First-principles data

crystal & symmetry & method & result \\
\hline
rhombohedral Hf$_{6}$SnC & R$\bar{3}$ & r2SCAN & states at the Fermi level 0.61 per eV per atom \\
Ti3Cr2Ge3 & P63/mcm & r2SCAN with spin–orbit coupling & magnetic anisotropy constant -0.23 MJ/m³; magnetic anisotropy energy -0.088 meV per magnetic atom \\
tetragonal La$_{2}$Zn & I4/mmm & r2SCAN & shear modulus 23.5 GPa; Young's modulus 57.9 GPa; Poisson ratio 0.23; density 6.26 g/cm³; hydrostatic bulk modulus 35.9 GPa; universal anisotropy index 0.43 \\
monoclinic NaAgCuF$_{5}$ & C2/c & r2SCAN & mean electron mass 2.50 electron masses \\